Sc3RuPt2 (P-3m1), (10-10) surface, 15.8 Å film | r2SCAN+SOC | vacuum work function: 3.58 eV
zinc-blende beryllium polonide(1 1 0) surface (F-43m, No. 216), 12.3 Å film | DFT (PBEsol) | surface energy per unit area: 0.42 J m⁻²